First-principles data

Formula  System  Functional  Remark  Reaction threshold energy from thermochemistry at 0 K [eV]
gas-phase electron-impact dissociative ionization e + HfCl3(NC4H8) → HfCl3⁺ + NC4H8 + 2e  ligand: pyrrolidino  PBE0-D3(BJ)//ωB97X-D3(BJ)  not checked against measurements  11.82
the gas-phase ion-pair formation e⁻ + SiCl2(PMe3) → SiCl2⁻ + PMe3⁺ + e⁻  -  r2SCAN-D4//ωB97X-D3(BJ)  not checked against measurements  7.39
gas-phase ion-pair formation e⁻ + IrCp(CO)(NMe3) → IrCp(NMe3)⁻ (rearranged) + CO⁺ + e⁻  -  PBE0-D3(BJ)//ωB97X-D3(BJ)  not checked against measurements  16.84
gas-phase dissociative electron attachment e⁻ + Si(NMe2)3(OiPr) → Si(NMe2)2(OiPr)⁻ + NMe2  -  PBE0-D3(BJ)//ωB97X-D3(BJ)  not checked against measurements  3.02
gas-phase electron–SiOCl2 collision process yielding the SiOCl⁺ fragment ion, a neutral Cl atom and 2 free electrons  -  r2SCAN-D4//ωB97X-D3(BJ)  not checked against measurements  13.66
dissociative electron attachment to gas-phase GeF(NH2)3 producing GeF(NH2)2⁻ and NH2  -  CCSD(T)//ωB97X-D3(BJ)  not checked against measurements  1.71
gas-phase dissociative electron attachment e⁻ + SiMe(NCO) → Si(NCO) + CH3⁻  -  B2GP-PLYP-D3(BJ)//ωB97X-D3(BJ)  not checked against measurements  3.09
gas-phase dissociative ionization e⁻ + Mo(CO)3(CNMe) → Mo(CO)3⁺ + CNMe + 2 e⁻  CNMe: methyl isocyanide  B2GP-PLYP-D3(BJ)//ωB97X-D3(BJ)  not checked against measurements  10.14
the gas-phase ion-pair formation e⁻ + SiF2(NHMe) → SiF(NHMe)⁺ + F⁻ + e⁻  -  ωB97M-V//ωB97X-D3(BJ)  not checked against measurements  10.10
gas-phase electron–InH3(AsH3) collision process yielding the InH2(AsH3)⁺ fragment ion, a neutral H atom and 2 free electrons  -  PBE0-D3(BJ)//ωB97X-D3(BJ)  not checked against measurements  8.85
gas-phase dissociative electron attachment e⁻ + PEt → P + C2H5⁻  -  r2SCAN-D4//ωB97X-D3(BJ)  not checked against measurements  2.95
EI fragmentation RuF(CO)3 + e⁻ → [CO]⁺ + RuF(CO)2 + 2e⁻ (gas phase)  -  ωB97M-V//ωB97X-D3(BJ)  not checked against measurements  15.26
gas-phase dissociative electron attachment e⁻ + Te(OH)(OMe) → Te(OH)⁻ + OCH3  -  PBE0-D3(BJ)//ωB97X-D3(BJ)  not checked against measurements  0.45
gas-phase dissociative ionization e⁻ + SiMe(OMe)2 → SiMe(OMe) + OCH3⁺ (rearranged) + 2 e⁻  -  r2SCAN-D4//ωB97X-D3(BJ)  not checked against measurements  10.83
the gas-phase dissociative ionization e⁻ + Hdmamp → CH2NMe2⁺ + (CH3)2COH + 2 e⁻  parent molecule: 1-dimethylamino-2-methyl-2-propanol  PBE0-D3(BJ)//ωB97X-D3(BJ)  -  8.62
process e⁻ + As(NCO)3 → As(NCO)2 + NCO⁻ (dissociative attachment, gas phase)  -  B2GP-PLYP-D3(BJ)//ωB97X-D3(BJ)  not checked against measurements  -0.22
the gas-phase dissociative electron attachment e⁻ + GaBr3(py) → GaBr2(py)⁻ (as loosely held pieces) + Br  py: pyridine  ωB97M-V//ωB97X-D3(BJ)  not checked against measurements  1.22
gas-phase dissociative ionization e⁻ + AlMe(OSiH3) → Al(OSiH3)⁺ + CH3 + 2 e⁻  -  B2GP-PLYP-D3(BJ)//ωB97X-D3(BJ)  not checked against measurements  10.14
gas-phase dissociative electron attachment e⁻ + Et2S2 → CH3CH2SSCH2 + CH3⁻  parent molecule: diethyl disulfide  CCSD(T)//ωB97X-D3(BJ)  not checked against measurements  3.51
dissociative attachment process e + Ge2H6 → H + GeH2(GeH3)⁻ in the gas phase  -  CCSD(T)//ωB97X-D3(BJ)  not checked against measurements  1.43
gas-phase dissociative ionization e⁻ + SiMeCl → SiMe + Cl⁺ + 2 e⁻  -  B2GP-PLYP-D3(BJ)//ωB97X-D3(BJ)  not checked against measurements  17.37
the gas-phase dissociative ionization e⁻ + CHF2Br → CHF2⁺ + Br + 2 e⁻  -  ωB97M-V//ωB97X-D3(BJ)  -  11.51
reaction InOCl(g) + e⁻ → InO(g) + Cl⁻(g)  -  ωB97M-V//ωB97X-D3(BJ)  not checked against measurements  -0.49
gas-phase ion-pair process e⁻ + In(OAc)2 → In(OAc)⁺ + OAc⁻ + e⁻  -  PBE0-D3(BJ)//ωB97X-D3(BJ)  not checked against measurements  7.65
gas-phase dissociative ionization e⁻ + BMe3(NCMe) → BMe2(NCMe)⁺ + CH3 + 2 e⁻  NCMe: acetonitrile  B2GP-PLYP-D3(BJ)//ωB97X-D3(BJ)  not checked against measurements  8.28
gas-phase electron–IrFCl2 collision process yielding the IrFCl⁺ fragment ion, a neutral Cl atom and 2 free electrons  -  ωB97M-V//ωB97X-D3(BJ)  not checked against measurements  12.70
gas-phase dissociative ionization e⁻ + SbH2(OEt) → SbH2⁺ + OEt + 2 e⁻  -  ωB97M-V//ωB97X-D3(BJ)  not checked against measurements; a structure keeps a stray imaginary mode  11.29
gas-phase dissociative electron attachment e⁻ + IrCp(PF3) → Ir(PF3)⁻ + Cp  -  ωB97M-V//ωB97X-D3(BJ)  not checked against measurements; a ground state's spin is unsure  2.31
the gas-phase dissociative electron attachment e⁻ + Zr(SMe)4 → Zr(SMe)3⁻ + SMe  -  B2GP-PLYP-D3(BJ)//ωB97X-D3(BJ)  not checked against measurements  2.94
gas-phase dissociative ionization e⁻ + MoCl4(NCMe) → MoCl4⁺ + MeCN + 2 e⁻  NCMe: acetonitrile  r2SCAN-D4//ωB97X-D3(BJ)  not checked against measurements  9.41
gas-phase dissociative ionization e⁻ + SiMeEt → SiEt⁺ + CH3 + 2 e⁻  -  CCSD(T)//ωB97X-D3(BJ)  not checked against measurements  9.97
gas-phase electron–POF collision process yielding the PO⁺ fragment ion, a neutral F atom and 2 free electrons  -  ωB97M-V//ωB97X-D3(BJ)  not checked against measurements  13.98